DFT results

We ran HSEsol on a (001)-oriented surface of AsBaCu [P2_13] (13.2 Å thick) and found that its ionization potential is 3.2 eV. When P4Rh7Sc3 [C2/m] is calculated with r2SCAN, the cell length a is 14.49 angstrom, the b lattice parameter is 3.843 angstrom and the lattice constant c is 8.852 angstrom.